DFT results

1. gallium zinc oxide (amorphous, 1 Ga per 1 Zn), Zn atom (neighbours O at 1.90, 1.97 and 1.99 Å; nearest metal Ga at 2.90 Å; 1.87 Å from the defect) with the most spin in its sphere at an O vacancy (charge +1; the missing O was bonded to 1 Ga and 3 Zn; nearest metals Zn at 1.9 Å, Zn at 1.9 Å, Ga at 2.0 Å, Zn at 2.1 Å and Zn at 3.7 Å): LAK on r²SCAN geometries (remark: a learned potential made the glass; this form is never the stable one in HSE06) integrated s spin density within the atom's PAW sphere 0.029 electrons, p contribution to the atom's net spin in its projector augmented-wave (PAW) sphere 0.034 electrons, l = 2 spin population in the atom's PAW augmentation sphere 0.008 electrons
2. reaction Ta(N(CH3)2)4N* + H* → Ta(N(CH3)2)3N* + HN(CH3)2* on N-terminated ε-TaN(10-11): rev-vdW-DF2 transition-state Ta–N bond length for the bond being broken 2.59 Å, N–H distance in the transition state, forming bond 1.24 Å, abs(ν_imag) at the TS, rigid slab 722 cm⁻¹, net atomic Bader charges summed over the adsorbate in the transition state -1.04 e, zero-point energy correction to the forward activation energy -0.02 eV
3. amorphous Ga-Zn oxide (Ga:Zn = 2:1), Ga atom (neighbours O at 1.84, 1.85, 1.88 and 1.94 Å; nearest metal Ga at 2.75 Å; 2.06 Å from the defect) at an O vacancy (charge +1; the missing O was bonded to 3 Ga; nearest metals Ga at 1.9 Å, Ga at 2.1 Å, Ga at 2.4 Å, Ga at 2.8 Å and Zn at 3.1 Å): HSE06 on r²SCAN geometries (remark: not checked against measurements; a learned potential made the glass; this method's Ga and In couplings were 30 to 70% too small in two measured radicals; the isotropic part lacks core polarization; this form is never the stable one in HSE06) isotropic ⁶⁹Ga hyperfine interaction A_iso 138 MHz, ⁶⁹Ga hyperfine tensor eigenvalue closest to zero 123 MHz, principal ⁶⁹Ga hyperfine coupling constant of intermediate magnitude 126 MHz, principal value of A(⁶⁹Ga) with the largest magnitude 167 MHz
4. amorphous InGaZnO4 with a low mass density of 5.53 g cm⁻³, Ga atom (bonded to 4 O; 3.89 Å from the defect) at interstitial H (charge +1; as a hydroxyl; nearest metals Zn at 2.5 Å, Ga at 2.7 Å, In at 2.8 Å, Zn at 2.9 Å and Zn at 3.0 Å): HSE06 on r²SCAN geometries (remark: such values missed their lab check; a learned potential made the glass) ⁷¹Ga QCC (C_Q) -19.0 MHz
5. interstitial H in amorphous In-Zn oxide (In:Zn = 1:1), Fermi level at the conduction band minimum, against ½H2: DD-PBE0 (remark: a learned potential made the glass; not checked against measurements) sample-to-sample standard deviation of E_form at the most favourable site, charge state +1 0.13 eV, standard deviation across samples of the formation energy at the most stable site in charge state -1 (hydride only for charge -1) 0.21 eV
6. the reaction HN(CH3)2* → N(CH3)2* + H* on Al-terminated Al3Ti(110): r²SCAN+rVV10//rev-vdW-DF2 (remark: the same calculation in rev-vdW-DF2 missed its lab check) energy barrier for the surface reaction from the adsorbed initial state 1.28 eV, transition-state energy relative to the gas-phase reactant 0.04 eV
7. a free-standing (011) film of 4 cation layers cut from polar orthorhombic (Pca21) Hf0.5Zr0.5O2, polar axis c, Hf and Zr in alternate planes, bare: LDA on r²SCAN+rVV10 geometries (remark: not checked against measurements; it may have no barrier to the lower form; only metastable) vacuum level difference between the polar faces (positive minus negative) -0.45 eV
8. SiHCl2* dissociation to SiCl2* + H* at the (111) surface of iridium: rev-vdW-DF2 (remark: this method missed its lab check; the saddle is mainly another motion than the bond's breaking) energy barrier for the surface reaction from the adsorbed initial state 0.10 eV
9. aqueous acid attack by H3O⁺ on cluster-modeled TiO2 (Ti(OH)2F-OTi(OH)3) with hydrolytic Ti-O bond rupture, reactants plus 3 explicit H2O, etchant conc. 1 M, hydrolysis route: ωB97M-V/SMD//B3LYP-D4 (remark: this method missed its lab check; the metal has fewer neighbors than in many solids, so may react far more easily than its film; the metal may hold too few waters; ωB97M-V's barriers on metals are below measured ones; forms with a further bridge, which can be much lower, were left out) maximum Gibbs energy rise from the reactants or any minimum to a later transition state at 25 °C 32.9 kJ mol⁻¹, log10 k (Eyring, per bond, k in s⁻¹, 25 °C, 1 M etchant) 7.0
10. amorphous HfO2 with 6.7 OH groups/nm², C atom (bonded to 3 H and C; one of 2 alike) of intact adsorbed acetone, areal coverage of 0.84 per square nanometer: r²SCAN+rVV10 (remark: one small patch, and a learned potential made the glass; a bond of the surface opens) interatomic distance between bonded C and H atoms 1.09 Å, interatomic distance between bonded C atoms 1.51 Å, vertical offset Δz from the highest non-H atom of the pre-adsorption surface -0.4 Å
11. dissociative electron capture by gaseous MoO2Cl2 to give MoO2Cl⁻ and atomic chlorine: PBE0-D3(BJ)//ωB97X-D3(BJ) (remark: not checked against measurements; a ground state's spin is unsure) thermodynamic energy threshold E_thr at 0 K 1.74 eV
12. an O vacancy with added 2 F near the interface of amorphous HfO2 on amorphous InGa3Zn2O8, 0.1 Å into the amorphous HfO2 from interface 2: HISS (remark: one site in one model; a metastable level in HSE06; includes a wider rearrangement of the stack; the same calculation in HSE06 missed its lab check) trap energy ET − EV for the +2/+1 transition, with respect to the a-InGa3Zn2O8 valence band 1.73 eV, trap energy ET − EV for the +1/0 transition, with respect to the a-InGa3Zn2O8 valence band 1.50 eV
13. amorphous SiO2 with 4.1 OH/nm², tetrakis(dimethylamido)hafnium adsorbed on a full inhibitor layer of tris(dimethylamino)(methyl)silane (bound by SiMe(NMe2)3 + H* → SiC5H15N2* + C2H7N; 1.4 per nm²), less one molecule per cell,, simulation cell cross-section 1.45 nm²: transition-state theory on ωB97M-V//r²SCAN+rVV10 (remark: not checked against measurements; one patch of a glass that a learned potential made; the slab has a lower form; with estimated vibrations) activation energy of non-dissociative desorption at 250 °C (Arrhenius) 1.14 eV, common logarithm of k_des in s⁻¹ for the molecularly adsorbed species leaving intact at 150 °C 5.5, common logarithm of k_des in s⁻¹ for the molecularly adsorbed species leaving intact at 250 °C 8.1, common logarithm of k_des in s⁻¹ for the molecularly adsorbed species leaving intact at 350 °C 9.8
14. the first intermediate in the aqueous cleavage of the Ti-O bond of TiF3-OTi(OH)3 (a cluster model of TiO2) by HF2⁻, 3 further explicit waters, etchant at 1 mol/L, a path on which the metal first binds the new group; at this point: with the bond whole and a new group other than water on the metal: ωB97M-V/SMD//B3LYP-D4 Ti-O WBO (bond to leaving group) 1.14, central Ti atomic charge (IAO) 1.63 e, IAO charge q(O) of the leaving atom -0.72 e
15. MoSi2 (space group I4/mmm), free-standing 0.59 nm thick (101) film, 6 atomic layers, both faces Si-terminated and cut 0.99 Å above the next Mo layer, with 7.4 F atoms/nm² adsorbed in an ordered layer on the top face: PBEsol on rescaled r²SCAN geometries (remark: this method missed its lab check on elements' work functions) WF (avg. of top and bottom faces) 4.99 eV
16. elementary step cyclo[CH(SiH3)CHCHCHCH]* → C5H5* + SiH3* on C49-TiSi2(021) (Si termination, cell axes a < c < b): optB88-vdW//rev-vdW-DF2 (remark: not checked against measurements) reaction energy with each species adsorbed separately -0.13 eV